First-principles data

molybdenum at the coincidence-lattice interface between Ru(0001) and the N-terminated (0001) face of WC-type TaN, lowest-energy site, one solute atom per 1.01 nm², 16:13 surface unit cell match, twist angle 13.9°, TaN strain 2.2% and 2.2% by DFT-r2SCAN (remark: an idealized interface, with no sites tried inside the TaN) → minimum Mo-N distance from the solute 2.07 Å, minimum Mo-Ru distance from the solute 2.62 Å, Bader charge of the Mo solute 1.20 e, molybdenum solute atomic volume from Voronoi analysis 12.5 Å³